Simulation summary

## Fe-Sn compound FeSn2 (Fmmm, no. 69), substitutional calcium impurity at the tin site (Ca(Sn)) (site 1 of 2), 1 in 24
SevenNet-0 (machine-learned potential) results
substitution energy: -1.31 eV

## YCu3O4 (yttrium copper oxide) (Pm-3n, no. 223), substitutional fluorine impurity at the oxygen site (F(O)), 1 in 16
SevenNet-l3i5 (machine-learned potential) results
substitution energy: -0.74 eV